Relaxed structures from a DFT study of SiH3SiH2 adsorbed on Ru(0001) precovered with 3.1 Me-amd per nm²

They can include metastable forms and reference structures, such as a clean host or a free molecule. Learned potentials proposed many of the starting structures, and made any amorphous part.

A slab (C20H50N10Ru100Si2), relaxed in rev-vdW-DF2 with the first 50 atoms held:
182
Lattice="13.5531 0 0 -6.7765 11.7373 0 0 0 25" pbc="T T F"
Ru 0 1.565 6
Ru 2.711 1.565 6
Ru 5.421 1.565 6
Ru 8.132 1.565 6
Ru 10.842 1.565 6
Ru -1.355 3.912 6
Ru 1.355 3.912 6
Ru 4.066 3.912 6
Ru 6.777 3.912 6
Ru 9.487 3.912 6
Ru -2.711 6.26 6
Ru 0 6.26 6
Ru 2.711 6.26 6
Ru 5.421 6.26 6
Ru 8.132 6.26 6
Ru -4.066 8.607 6
Ru -1.355 8.607 6
Ru 1.355 8.607 6
Ru 4.066 8.607 6
Ru 6.776 8.607 6
Ru -5.421 10.955 6
Ru -2.711 10.955 6
Ru 0 10.955 6
Ru 2.711 10.955 6
Ru 5.421 10.955 6
Ru 1.355 0.782 8.138
Ru 4.066 0.782 8.138
Ru 6.777 0.782 8.138
Ru 9.487 0.782 8.138
Ru 12.198 0.782 8.138
Ru 0 3.13 8.138
Ru 2.711 3.13 8.138
Ru 5.421 3.13 8.138
Ru 8.132 3.13 8.138
Ru 10.843 3.13 8.138
Ru -1.355 5.477 8.138
Ru 1.355 5.477 8.138
Ru 4.066 5.477 8.138
Ru 6.777 5.477 8.138
Ru 9.487 5.477 8.138
Ru -2.711 7.825 8.138
Ru 0 7.825 8.138
Ru 2.711 7.825 8.138
Ru 5.421 7.825 8.138
Ru 8.132 7.825 8.138
Ru -4.066 10.172 8.138
Ru -1.355 10.172 8.138
Ru 1.355 10.172 8.138
Ru 4.066 10.172 8.138
Ru 6.777 10.172 8.138
Ru -2.714 6.26 10.235
Ru 5.412 1.549 10.291
Ru 0.001 1.571 10.274
Ru 2.717 1.556 10.27
Ru 8.13 1.562 10.278
Ru 10.848 1.573 10.276
Ru -1.361 3.903 10.287
Ru 1.35 3.91 10.267
Ru 4.069 3.913 10.276
Ru 6.777 3.9 10.262
Ru 9.495 3.9 10.289
Ru 0.02 6.264 10.253
Ru 2.723 6.256 10.287
Ru 5.403 6.26 10.271
Ru 8.138 6.28 10.281
Ru -4.083 8.589 10.256
Ru -1.348 8.613 10.264
Ru 1.362 8.61 10.273
Ru 4.062 8.595 10.28
Ru 6.784 8.606 10.285
Ru -5.44 10.959 10.254
Ru -2.69 10.96 10.278
Ru -0.002 10.967 10.287
Ru 2.709 10.95 10.261
Ru 5.415 10.961 10.256
Ru 1.346 0.808 12.3
Ru 12.22 0.768 12.292
Ru 2.708 3.109 12.296
Ru 5.406 3.136 12.307
Ru 8.123 3.124 12.314
Ru 6.756 5.411 12.291
Ru 1.36 5.471 12.302
Ru 0.028 7.828 12.307
Ru 1.373 10.148 12.305
Ru -4.1 10.248 12.324
Ru 4.07 10.161 12.285
Ru 9.495 0.742 12.362
Ru 4.069 0.754 12.437
Ru 6.829 0.824 12.401
Ru -0.01 3.118 12.432
Ru 10.855 3.104 12.417
Ru 9.413 5.432 12.387
Ru -1.257 5.464 12.368
Ru 4.043 5.477 12.419
Ru -2.653 7.84 12.373
Ru 2.704 7.819 12.422
Ru 5.437 7.841 12.352
Ru -1.325 10.177 12.407
Ru 6.737 10.205 12.401
Ru 7.987 7.794 12.513
H -0.909 5.592 14.008
H -4.256 10.411 14.005
H 9.237 5.397 14.057
Si -2.659 6.225 14.065
Si -3.988 8.671 14.05
N 6.629 7.743 14.264
N 9.347 0.385 14.421
H 6.628 5.604 14.362
N 4.046 0.429 14.539
N 7.197 1.198 14.453
N 11.014 3.137 14.532
N -0.215 3.235 14.536
N 3.751 5.577 14.504
N 2.852 7.712 14.52
N 6.668 10.056 14.5
N -1.41 10.254 14.518
H 5.579 2.473 14.596
H 4.057 3.546 14.61
H 1.75 3.893 14.59
H -0.217 8.537 14.615
H 0.204 0.376 14.719
H 2.526 1.833 14.657
H 8.932 3.129 14.686
H 1.997 9.61 14.691
H 4.173 10.772 14.676
H 11.331 0.754 14.874
C 6.709 6.495 15.026
C 8.242 0.654 15.1
C 6.594 8.872 15.066
C 3.788 11.727 15.086
C -1.378 3.198 15.192
C 3.302 6.643 15.175
C -2.112 11.173 15.185
C 3.148 1.243 15.341
C 6.363 2.078 15.252
C 9.808 3.215 15.343
C 0.93 3.715 15.297
C 4.088 4.406 15.289
C 2.429 8.833 15.34
C -0.795 9.187 15.294
C 6.879 11.22 15.355
H 6.941 2.935 15.649
H -2.655 6.187 15.573
H 7.676 6.403 15.553
H -4.114 8.652 15.559
H 5.106 4.457 15.719
H 5.883 6.396 15.742
H 0.715 4.68 15.796
H -1.54 8.546 15.803
H 9.732 4.183 15.874
H 3.276 9.282 15.889
H -5.747 11.099 15.94
H 2.474 0.639 15.969
H 3.686 1.938 16.012
H -0.096 9.58 16.05
H 5.861 1.587 16.102
H 9.758 2.418 16.1
H 1.284 2.997 16.06
H 3.379 4.214 16.11
H 1.663 8.539 16.076
H 6.051 11.396 16.06
H 3.694 11.624 16.181
C 8.125 0.38 16.587
C 6.496 8.709 16.562
C -1.394 3.267 16.706
C 3.268 6.617 16.693
C -2.3 11.047 16.686
H 5.635 8.082 16.831
H 7.08 0.187 16.852
H -3.267 10.559 16.901
H 1.935 11.238 16.878
H -1.693 4.272 17.049
H 7.394 8.211 16.961
H 11.433 2.555 17.122
H -0.416 3.039 17.139
H 4.039 5.961 17.112
H 2.29 6.247 17.051
H 3.408 7.616 17.12
H 6.386 9.67 17.071
H 4.462 0.289 17.181
H 8.466 1.23 17.202
H -1.523 10.437 17.155

A slab (C20H50N10Ru100Si2), relaxed in rev-vdW-DF2 with the first 50 atoms held:
182
Lattice="13.5531 0 0 -6.7765 11.7373 0 0 0 25" pbc="T T F"
Ru 0 1.565 6
Ru 2.711 1.565 6
Ru 5.421 1.565 6
Ru 8.132 1.565 6
Ru 10.842 1.565 6
Ru -1.355 3.912 6
Ru 1.355 3.912 6
Ru 4.066 3.912 6
Ru 6.777 3.912 6
Ru 9.487 3.912 6
Ru -2.711 6.26 6
Ru 0 6.26 6
Ru 2.711 6.26 6
Ru 5.421 6.26 6
Ru 8.132 6.26 6
Ru -4.066 8.607 6
Ru -1.355 8.607 6
Ru 1.355 8.607 6
Ru 4.066 8.607 6
Ru 6.776 8.607 6
Ru -5.421 10.955 6
Ru -2.711 10.955 6
Ru 0 10.955 6
Ru 2.711 10.955 6
Ru 5.421 10.955 6
Ru 1.355 0.782 8.138
Ru 4.066 0.782 8.138
Ru 6.777 0.782 8.138
Ru 9.487 0.782 8.138
Ru 12.198 0.782 8.138
Ru 0 3.13 8.138
Ru 2.711 3.13 8.138
Ru 5.421 3.13 8.138
Ru 8.132 3.13 8.138
Ru 10.843 3.13 8.138
Ru -1.355 5.477 8.138
Ru 1.355 5.477 8.138
Ru 4.066 5.477 8.138
Ru 6.777 5.477 8.138
Ru 9.487 5.477 8.138
Ru -2.711 7.825 8.138
Ru 0 7.825 8.138
Ru 2.711 7.825 8.138
Ru 5.421 7.825 8.138
Ru 8.132 7.825 8.138
Ru -4.066 10.172 8.138
Ru -1.355 10.172 8.138
Ru 1.355 10.172 8.138
Ru 4.066 10.172 8.138
Ru 6.777 10.172 8.138
Ru -2.718 6.257 10.239
Ru 5.409 1.549 10.276
Ru 0.001 1.571 10.271
Ru 2.717 1.557 10.266
Ru 8.132 1.564 10.267
Ru 10.852 1.582 10.277
Ru -1.363 3.903 10.293
Ru 1.35 3.911 10.265
Ru 4.066 3.917 10.275
Ru 6.787 3.907 10.27
Ru 9.492 3.897 10.312
Ru 0.019 6.265 10.252
Ru 2.724 6.257 10.288
Ru 5.402 6.258 10.275
Ru 8.14 6.278 10.286
Ru -4.082 8.592 10.256
Ru -1.35 8.613 10.264
Ru 1.363 8.612 10.269
Ru 4.065 8.595 10.278
Ru 6.786 8.606 10.285
Ru 2.714 10.945 10.252
Ru -5.438 10.959 10.256
Ru -2.693 10.96 10.277
Ru -0.003 10.96 10.278
Ru 5.416 10.962 10.255
Ru 9.516 0.746 12.342
Ru 1.347 0.811 12.299
Ru 6.81 0.815 12.347
Ru 12.224 0.771 12.292
Ru 2.706 3.11 12.294
Ru 5.385 3.141 12.29
Ru 6.756 5.425 12.294
Ru 1.36 5.478 12.3
Ru 0.028 7.835 12.305
Ru 1.369 10.16 12.299
Ru 4.071 10.165 12.284
Ru -4.098 10.257 12.332
Ru 4.076 0.758 12.433
Ru -0.006 3.12 12.427
Ru 8.121 3.051 12.37
Ru 10.865 3.111 12.446
Ru 9.409 5.431 12.399
Ru -1.254 5.468 12.367
Ru 4.034 5.484 12.433
Ru -2.656 7.842 12.372
Ru 2.704 7.831 12.416
Ru 5.439 7.839 12.35
Ru -1.321 10.18 12.407
Ru 6.734 10.206 12.403
Ru 7.991 7.797 12.515
H -0.883 5.613 14
H -4.237 10.432 14.014
H 9.233 5.416 14.069
Si -2.649 6.232 14.064
Si -3.983 8.68 14.053
N 7.407 1.763 14.232
H 6.566 5.611 14.35
N 6.631 7.746 14.264
N 9.367 0.569 14.402
H 5.942 3.233 14.362
N 4.099 0.476 14.539
N -0.162 3.247 14.525
H 1.81 3.877 14.532
N 3.719 5.612 14.527
N 2.848 7.761 14.512
N 6.653 10.057 14.504
N -1.362 10.297 14.523
H 2.557 1.852 14.641
N 11.066 3.202 14.59
H -0.183 8.57 14.626
H 0.103 0.389 14.718
H 4.034 3.58 14.698
H 2.042 9.686 14.657
H 4.138 10.923 14.7
H 9.01 3.401 14.848
C 8.268 0.991 14.977
C 6.462 2.525 15.034
C 6.699 6.493 15.019
H 11.282 0.871 15.097
C 6.603 8.872 15.07
C 10.499 0.099 15.162
C -1.305 3.236 15.213
C 3.285 6.696 15.181
C -2.063 11.217 15.188
C 3.17 1.264 15.332
C 1 3.724 15.256
C 2.466 8.909 15.315
C -0.768 9.218 15.3
C 4.026 4.457 15.351
C 6.837 11.228 15.354
H 5.701 1.914 15.535
C 9.908 3.352 15.465
H 7.677 6.368 15.517
H -2.627 6.221 15.571
H -4.103 8.663 15.562
H 0.807 4.704 15.737
H 6.985 3.156 15.78
H 5.017 4.532 15.837
H 5.889 6.413 15.757
H -1.528 8.581 15.79
H 3.335 9.346 15.837
H 2.489 0.637 15.931
H -5.766 11.152 15.909
H 3.674 1.957 16.031
H 1.356 3.018 16.028
H 3.283 4.284 16.145
H 9.962 4.285 16.056
H 1.707 8.651 16.07
H -0.079 9.598 16.073
H 6.024 11.363 16.086
H 9.814 2.521 16.182
H 3.506 11.639 16.226
C 7.916 0.662 16.406
H 6.84 0.474 16.484
C 6.534 8.701 16.567
C -1.258 3.313 16.727
C 3.255 6.693 16.7
C -2.253 11.099 16.69
H 1.665 11.502 16.752
H 7.384 8.103 16.931
H 5.617 8.167 16.857
H -3.221 10.613 16.906
H 8.152 1.487 17.099
H -0.297 2.969 17.12
H -1.412 4.35 17.073
H 4.035 6.053 17.128
H 2.283 6.315 17.065
H 3.384 7.698 17.113
H 6.546 9.66 17.09
H 4.508 0.345 17.177
H 11.507 2.7 17.181
H -1.476 10.493 17.164

A slab (C20H50N10Ru100Si2), relaxed in rev-vdW-DF2 with the first 50 atoms held:
182
Lattice="13.5531 0 0 -6.7765 11.7373 0 0 0 25" pbc="T T F"
Ru 0 1.565 6
Ru 2.711 1.565 6
Ru 5.421 1.565 6
Ru 8.132 1.565 6
Ru 10.842 1.565 6
Ru -1.355 3.912 6
Ru 1.355 3.912 6
Ru 4.066 3.912 6
Ru 6.777 3.912 6
Ru 9.487 3.912 6
Ru -2.711 6.26 6
Ru 0 6.26 6
Ru 2.711 6.26 6
Ru 5.421 6.26 6
Ru 8.132 6.26 6
Ru -4.066 8.607 6
Ru -1.355 8.607 6
Ru 1.355 8.607 6
Ru 4.066 8.607 6
Ru 6.776 8.607 6
Ru -5.421 10.955 6
Ru -2.711 10.955 6
Ru 0 10.955 6
Ru 2.711 10.955 6
Ru 5.421 10.955 6
Ru 1.355 0.782 8.138
Ru 4.066 0.782 8.138
Ru 6.777 0.782 8.138
Ru 9.487 0.782 8.138
Ru 12.198 0.782 8.138
Ru 0 3.13 8.138
Ru 2.711 3.13 8.138
Ru 5.421 3.13 8.138
Ru 8.132 3.13 8.138
Ru 10.843 3.13 8.138
Ru -1.355 5.477 8.138
Ru 1.355 5.477 8.138
Ru 4.066 5.477 8.138
Ru 6.777 5.477 8.138
Ru 9.487 5.477 8.138
Ru -2.711 7.825 8.138
Ru 0 7.825 8.138
Ru 2.711 7.825 8.138
Ru 5.421 7.825 8.138
Ru 8.132 7.825 8.138
Ru -4.066 10.172 8.138
Ru -1.355 10.172 8.138
Ru 1.355 10.172 8.138
Ru 4.066 10.172 8.138
Ru 6.777 10.172 8.138
Ru -2.713 6.26 10.238
Ru -0.002 1.57 10.282
Ru 2.716 1.557 10.27
Ru 5.413 1.551 10.303
Ru 8.119 1.552 10.292
Ru 10.849 1.559 10.263
Ru -1.342 3.904 10.272
Ru 1.344 3.917 10.276
Ru 4.054 3.907 10.255
Ru 6.778 3.897 10.256
Ru 9.485 3.91 10.26
Ru 0.015 6.263 10.267
Ru 2.71 6.263 10.271
Ru 5.411 6.262 10.262
Ru 8.147 6.278 10.284
Ru -4.077 8.585 10.255
Ru -1.35 8.614 10.27
Ru 1.359 8.617 10.267
Ru 4.071 8.61 10.294
Ru 6.779 8.605 10.276
Ru -5.447 10.957 10.253
Ru -2.689 10.962 10.281
Ru -0.001 10.971 10.311
Ru 2.708 10.954 10.282
Ru 5.401 10.956 10.277
Ru 1.345 0.786 12.296
Ru 12.215 0.813 12.315
Ru 2.711 3.107 12.29
Ru 5.39 3.149 12.348
Ru 8.149 3.133 12.294
Ru 10.856 3.111 12.287
Ru 6.765 5.431 12.272
Ru 4.064 5.491 12.298
Ru 0.034 7.846 12.307
Ru 2.698 7.826 12.314
Ru -4.105 10.239 12.315
Ru 1.351 10.155 12.325
Ru 4.048 0.746 12.44
Ru 6.786 0.849 12.44
Ru 9.542 0.795 12.368
Ru 0.042 3.131 12.443
Ru -1.295 5.441 12.354
Ru 9.426 5.407 12.413
Ru 1.382 5.482 12.388
Ru -2.644 7.818 12.382
Ru 5.426 7.788 12.372
Ru -1.334 10.173 12.417
Ru 4.015 10.188 12.415
Ru 6.746 10.174 12.397
Ru 8.003 7.779 12.498
H -1.232 5.268 14.05
Si -3.963 8.673 14.041
H -4.242 10.402 13.994
H 9.304 5.135 14.067
Si -2.681 6.218 14.095
N 6.687 7.65 14.261
N 10.164 0.917 14.393
H 10.719 2.96 14.443
N 5.414 3.248 14.411
H 6.784 5.509 14.351
N 6.806 1.396 14.522
H 4.536 5.166 14.486
N 1.388 5.388 14.478
H 1.923 7.39 14.531
N 6.772 9.947 14.489
N -1.466 10.241 14.539
N 3.732 10.382 14.525
N 4 0.431 14.559
N 0.285 3.345 14.556
H -0.237 8.554 14.604
H 0.613 0.17 14.652
H 2.557 1.937 14.697
H -0.974 1.715 14.822
H 3.956 8.322 14.763
H 9.019 2.635 14.851
H 3.454 3.833 14.904
H 1.073 11.355 14.852
C 10.043 2.239 14.971
C 4.492 4.182 15.016
C 6.789 6.4 15.018
C 6.191 2.429 15.12
C 6.721 8.773 15.066
C 3.592 11.556 15.138
C 0.898 4.362 15.173
C 1.862 6.537 15.227
C -2.179 11.162 15.202
C -0.786 9.203 15.306
C 7.007 11.114 15.308
C 7.448 0.458 15.432
C 3.143 1.29 15.367
C -0.392 2.409 15.438
C 3.673 9.195 15.366
H -4.055 8.65 15.548
H -2.717 6.196 15.605
H 7.738 6.338 15.58
H 5.939 6.268 15.705
H 2.87 6.389 15.66
H 2.649 9.032 15.754
H 6.079 11.482 15.769
H -1.484 8.557 15.871
H 2.429 0.716 15.979
H 8.263 0.923 15.999
H 0.312 1.815 16.049
H 10.339 2.313 16.03
H 1.168 6.831 16.037
H -0.038 9.618 16.011
H 3.718 1.936 16.055
H -1.079 2.926 16.132
H 4.671 4.385 16.086
H -5.798 10.928 16.098
H 6.738 0.061 16.176
H 4.345 9.251 16.235
C 6.436 2.676 16.596
C 6.745 8.614 16.568
C 1.028 4.354 16.683
C -2.386 11.025 16.7
C 3.596 11.588 16.654
H 7.508 2.571 16.819
H 6.139 3.685 16.898
H 6.008 7.873 16.903
H 7.735 8.263 16.904
H -3.39 10.612 16.9
H 1.884 4.952 17.014
H 2.752 10.995 17.042
H 10.285 0.859 17.067
H 1.164 3.334 17.065
H 6.528 9.558 17.079
H 4.511 11.138 17.067
H 4.444 0.259 17.208
H 5.905 1.958 17.24
H 0.124 4.767 17.165
H -1.658 10.355 17.164
